Computed values

Crystal; Space group; System; Functional; Remark; Electron band mass [m₀]; experimental value
bixbyite In2O3; -; under biaxial strain of -3% in the (001) plane, other dimensions fixed; PBEsol; -; 0.19; unstrained In2O3 (cubic, Ia-3): electron mass = 0.3 m_e
brannerite-type ZnV2O6; -; under uniaxial strain of -3.6% in the [010] direction; GLLB-SC; doubtful; 2.76; -
Zn2STe; P3m1; -; RPBE+D3; -; 0.13; -
PbGe4Se3Te2; R3m; -; r2SCAN; -; 0.23; -